First-principles data

We ran MACE-MPA-0+D3(BJ) (machine-learned potential) on BiSbSTe2 in R3m, No. 160 and found that its bulk modulus is 39 GPa. We ran DFT-LDA on Cd3ZnTe2Se2 in Cmm2, No. 35 and found that its bulk modulus is 54 GPa. We ran MACE-MPA-0 (machine-learned potential) on Pd4NiCo2Fe in Pm, No. 6 and found that its bulk modulus is 176 GPa. We ran GGA-PBE on BiY2LaSe4 in P4/mmm, No. 123 and found that its bulk modulus is 66 GPa.